Computed values

At the r2SCAN and HSE06 level, Cu2 Ga1 Gd1 O7 Sr2 (Ima2, no. 46) (remark: signs depend on the cell's orientation) shows a piezoelectric coefficient d15 of -3.8 pC/N, a piezoelectric coefficient d24 of -0.5 pC/N, a piezoelectric coefficient d31 of -2.7 pC/N, a piezoelectric coefficient d32 of -0.1 pC/N and a piezoelectric coefficient d33 of 3.3 pC/N.

According to PBEsol+U, Nb3 O5 (Cc, no. 9) (remark: signs depend on the cell's orientation) has a piezoelectric coefficient d11 of -0.5 pC/N, a piezoelectric coefficient d12 of -0.2 pC/N, a piezoelectric coefficient d13 of 1.6 pC/N, a piezoelectric coefficient d15 of 6.3 pC/N, a piezoelectric coefficient d24 of 12.8 pC/N and a piezoelectric coefficient d26 of 2.2 pC/N.

At the r2SCAN+rVV10 and r2SCAN level, CIPS (CuInP2S6) (Cc, no. 9) (remark: signs depend on the cell's orientation) shows a piezoelectric coefficient d11 of 1.8 pC/N, a piezoelectric coefficient d12 of -1.9 pC/N, a piezoelectric coefficient d13 of 1.5 pC/N, a piezoelectric coefficient d15 of 8.3 pC/N, a piezoelectric coefficient d24 of 6.3 pC/N and a piezoelectric coefficient d26 of -3.9 pC/N.

According to r2SCAN+rVV10 and r2SCAN, S1 Se1 (P1, no. 1) (remark: signs depend on the cell's orientation) has a piezoelectric coefficient d21 of 5.1 pC/N, a piezoelectric coefficient d22 of -13.1 pC/N, a piezoelectric coefficient d23 of 1.1 pC/N, a piezoelectric coefficient d24 of -2.7 pC/N, a piezoelectric coefficient d25 of -32.0 pC/N and a piezoelectric coefficient d26 of 78.3 pC/N.

At the r2SCAN level, Ca1 O7 Si2 Ti1 (C2, no. 5) (remark: signs depend on the cell's orientation) shows a piezoelectric coefficient d14 of 32.0 pC/N, a piezoelectric coefficient d16 of 9.0 pC/N, a piezoelectric coefficient d21 of 0.4 pC/N, a piezoelectric coefficient d22 of 0.0 pC/N, a piezoelectric coefficient d23 of -2.8 pC/N and a piezoelectric coefficient d25 of 0.7 pC/N.

According to r2SCAN, NaAlP2S6 (Fdd2) (remark: signs depend on the cell's orientation) has a piezoelectric coefficient d15 of -8.1 pC/N, a piezoelectric coefficient d24 of 3.5 pC/N, a piezoelectric coefficient d31 of -6.4 pC/N, a piezoelectric coefficient d32 of 3.3 pC/N and a piezoelectric coefficient d33 of 1.4 pC/N.

At the r2SCAN+rVV10 and r2SCAN level, K2 Se3 (Cmc21, no. 36) (remark: signs depend on the cell's orientation) shows a piezoelectric coefficient d15 of 16.8 pC/N, a piezoelectric coefficient d24 of -4.0 pC/N, a piezoelectric coefficient d31 of 7.1 pC/N, a piezoelectric coefficient d32 of -3.6 pC/N and a piezoelectric coefficient d33 of 6.5 pC/N.

According to r2SCAN, Ga3 In1 N4 (Cm, no. 8) (remark: signs depend on the cell's orientation) has a piezoelectric coefficient d31 of 2.6 pC/N, a piezoelectric coefficient d32 of -1.8 pC/N, a piezoelectric coefficient d33 of -0.7 pC/N and a piezoelectric coefficient d35 of -1.3 pC/N.

At the r2SCAN+rVV10 and r2SCAN level, ZnGaAlTeSe3 (P1) (remark: signs depend on the cell's orientation) shows a piezoelectric coefficient d21 of -0.1 pC/N, a piezoelectric coefficient d22 of -0.4 pC/N, a piezoelectric coefficient d23 of 0.5 pC/N, a piezoelectric coefficient d24 of 0.1 pC/N, a piezoelectric coefficient d25 of 2.0 pC/N and a piezoelectric coefficient d26 of -0.4 pC/N.

At the r2SCAN+rVV10 and r2SCAN level, MgHgTe2 (I-42d) (remark: signs depend on the cell's orientation) shows a piezoelectric coefficient d14 of 6.0 pC/N and a piezoelectric coefficient d36 of 4.2 pC/N.

At the r2SCAN+U and HSE06 level, Li1 Mo1 O7 P2 (P21, no. 4) (remark: signs depend on the cell's orientation) shows a piezoelectric coefficient d34 of -2.0 pC/N and a piezoelectric coefficient d36 of -0.5 pC/N.

At the r2SCAN+U and HSE06 level, Mn1 Ni1 O6 Ti2 (R3, no. 146) (remark: signs depend on the cell's orientation) shows a piezoelectric coefficient d11 of -1.5 pC/N, a piezoelectric coefficient d14 of 0.6 pC/N, a piezoelectric coefficient d15 of -1.9 pC/N, a piezoelectric coefficient d22 of 0.0 pC/N, a piezoelectric coefficient d31 of -0.6 pC/N and a piezoelectric coefficient d33 of 1.7 pC/N.

According to r2SCAN+U and HSE06, Mn1 O6 Sc2 V1 (P1, no. 1) (remark: signs depend on the cell's orientation) has a piezoelectric coefficient d31 of 1.1 pC/N, a piezoelectric coefficient d32 of 0.7 pC/N, a piezoelectric coefficient d33 of 4.4 pC/N, a piezoelectric coefficient d34 of 1.9 pC/N, a piezoelectric coefficient d35 of 6.5 pC/N and a piezoelectric coefficient d36 of -4.2 pC/N.

At the r2SCAN level, stannite-type Cu2HgGeS4 (remark: signs depend on the cell's orientation) shows a piezoelectric coefficient d14 of -12.9 pC/N and a piezoelectric coefficient d36 of -2.8 pC/N.

According to r2SCAN and HSE06, As1 Cr1 S1 (P213, no. 198) (remark: signs depend on the cell's orientation) has a piezoelectric coefficient d14 of -2.1 pC/N.

According to r2SCAN, N2 O3 Zr3 (Cm, no. 8) (remark: signs depend on the cell's orientation) has a piezoelectric coefficient d31 of 0.1 pC/N, a piezoelectric coefficient d32 of -0.3 pC/N, a piezoelectric coefficient d33 of -1.2 pC/N and a piezoelectric coefficient d35 of -2.3 pC/N.